When a free-standing 3 nm thick (111) film of Mo in Im-3m (33 atomic layers, 300 K, current along [10-1]) is calculated with PBEsol + non-self-consistent spin-orbit coupling on rescaled r²SCAN geometries (remark: not checked against measurements), the ballistic conductance per width is 19.4 G₀/nm, the ballistic conductance per cross-sectional area is 0.504 ×10¹⁵ S/m², the ratio to the bulk's ballistic conductance per area is 0.412 and the ratio to the bulk's conductivity (at the same constant relaxation time) is 0.184.
When interstitial Ti in amorphous W2N (relaxed from the largest voids, mean over sites) is calculated with r2SCAN meta-GGA (remark: this method missed its lab check; a learned potential made the glass; other atoms move most in some hops; the glass settled further at some sites; a lower path may be missing; single hops understate the barrier to diffusion), the barrier of the easiest single hop is 1.98 eV and the solution energy at the easiest hop's saddle (against bulk Ti) is 0.19 eV.
When MoO2Cl2 adsorbed on a full inhibitor layer of 1-hexyne (bound by BuCCH → C6H9* + ½ H2; 5.6 per nm²) on TiN(100) (clean surface) (1.78 nm² cell) is calculated with r²SCAN+rVV10 (remark: not checked against measurements), the molecular adsorption energy (negative if bound) is -0.52 eV.
When a bilayer of WSSe (S-W-Se from the bottom) sliding from AbA BcB to AbA CaC stacking (sites lettered from the bottom, anions in capitals) is calculated with HSE06-D3(BJ) on r²SCAN+rVV10 geometries (remark: not checked against measurements), the change in the electrostatic potential step (vacuum above minus below) is 94.5 mV and the switchable 2D polarization (half the magnitude of the change in the vertical dipole per area) is 0.418 pC/m.
We ran optB88-vdW//rev-vdW-DF2 on cleavage of chlorine from surface-bound Al(CH3)2Cl, with Al(CH3)2 and Cl both staying adsorbed, on Al3Ti(110) terminated by aluminum (remark: the same calculation in rev-vdW-DF2 missed its lab check; an adsorbate has partly split; only an estimate, as no saddle converged; the top lies below the separated reactants or products) and found that its activation barrier from the adsorbed reactant is -0.03 eV.
When a short-circuited ZrB2(0001)/Al0.67Sc0.33N(0001)/ZrB2(0001) capacitor with a wurtzite film and Zr-terminated electrodes (8 cation planes thick, ordered alloy with zigzag chains of the rarer cation, AlB2-type ZrB2 strained to fit the film, abrupt single-domain model) is calculated with TASK on r²SCAN+rVV10 geometries (remark: the same calculation in HSE06 missed its lab check; carriers spilled into the film in r2SCAN+rVV10, so barriers and fields reflect a pinned band edge, not the interface), the electron barrier (interface that the polarization points away from) is -0.35 eV, the electron barrier (interface that the polarization points toward) is 1.46 eV, the hole barrier (interface that the polarization points away from) is 4.42 eV and the hole barrier (interface that the polarization points toward) is 2.62 eV.
We ran optB88-vdW//rev-vdW-DF2 on the reaction 1/2 Co2(CO)8(g) → Co(s) + 4 CO(g) (remark: this method missed its lab check, putting depositions too far uphill) and found that its electronic reaction energy is 3.13 eV, its reaction free energy with each gas at 1 bar (200 °C) is 0.47 eV, its reaction free energy with each gas at 1 bar (300 °C) is -0.04 eV and its reaction free energy with each gas at 1 bar (400 °C) is -0.53 eV.
When the reaction of [SiO(OH)3]⁻ with H4SiO4 in water to give [Si(H2SiO4)(OH)3]⁻ and H2O (ligand, in any protonation state: silicate) is calculated with PBE0-D3(BJ)/SMD//B3LYP-D4 with no outer waters (remark: not checked against measurements, and ωB97M-V/SMD's mean absolute error on binding constants is 8.1 log units), the log10 of the equilibrium constant at 25 °C is 3.5.